## Zr6CuIn2 intermetallic [P-62m, #189]
DFT (r2SCAN) results
energy of formation: -0.23 eV/atom

## Au3Al2 [Pnma]
DFT (r2SCAN) results
energy of formation: -0.33 eV/atom

## Ag3InCl7 (silver indium chloride) [Cm, #8]
r2SCAN+rVV10 results
energy of formation: -0.89 eV/atom

## RhPt2 intermetallic [P-3m1, #164]
DFT (r2SCAN) results
energy of formation: -0.01 eV/atom